| crystal | symmetry | case | theory | formation enthalpy [eV/atom] | experiment |
|---|---|---|---|---|---|
| rhombohedral Sr2Re6S11 | R-3c, #167 | - | r2SCAN | -1.0 | - |
| Al3Cl | P3m1 | - | r2SCAN+rVV10 | 0.0 | - |
| monoclinic PbLa2ReO6 | C2, #5 | spin-restricted | r2SCAN | -2.6 | - |
| rhombohedral ordered Sn0.5Si1.5Te3 | R-3m, #166 | - | PBE | -0.1 | - |
| triclinic Tl2SnTe2 | P1, #1 | spin-restricted | r2SCAN+rVV10 | -0.3 | - |
| TlCd4AsSe4 | Imm2 | - | r2SCAN+rVV10 | -0.5 | - |
| MgH2 | Fd-3m | - | r2SCAN | 0.7 | MgH2 (P42/mnm): formation enthalpy = -74 kJ/mol (298 K) |
| monoclinic Mn9O10 | Cm, #8 | - | r2SCAN+U | -2.0 | - |
| LiNbO3-type LiOsO3 | R3c, #161 | - | r2SCAN | -1.5 | - |
| trigonal W2CCl2 | P-3m1, #164 | - | r2SCAN+rVV10 | -0.3 | - |
| K9Y4Sb7 | R3m | - | r2SCAN | -0.7 | - |
| monoclinic Bi2CoHfO6 | Pc, #7 | - | r2SCAN+U | -2.0 | - |